When hexagonal MnHf6AsP (P-6) ((10-11)-layered antiferromagnetic order) is calculated with GGA-PBEsol (remark: doubtful), the maximum spin magnetic moment on a single atom is 0.000 Bohr magnetons and the ΔE vs. FM start is 18.89 meV per Mn atom. When trigonal HgMn5S4Se2 (P3m1) is calculated with HSE, the maximum spin magnetic moment on a single atom is 4.561 Bohr magnetons. We ran TASK on NiTa2Cl12 (P-1) (-3.6% uniaxial strain along [100]) and found that its maximum spin magnetic moment on a single atom is 1.615 Bohr magnetons. When tetragonal Ti-Co-Al compound Ti5Co4Al (P4/mmm) ((110) plane strained biaxially by -2%) is calculated with PBEsol+SOC, the maximum spin magnetic moment on a single atom is 0.576 Bohr magnetons and the largest single-atom μ_orb (magnitude) is 0.019 Bohr magnetons. We ran HSE12s on orthorhombic VTe (vanadium monotelluride) (Cmcm) ((001) plane strained biaxially by -2%) and found that its maximum spin magnetic moment on a single atom is 2.554 Bohr magnetons. We ran r²SCAN on monoclinic FeBaNO5 (Cm) and found that its maximum spin magnetic moment on a single atom is 3.760 Bohr magnetons. When monoclinic VBaAs2O8 (C2/m) (under an applied pressure of 10 GPa) is calculated with r²SCAN, the maximum spin magnetic moment on a single atom is 0.981 Bohr magnetons. We ran HLE16 on triclinic CuS2C2O6F6 (P-1) (ε = -1.5% along [010], all other strain components zero) and found that its maximum spin magnetic moment on a single atom is 0.565 Bohr magnetons.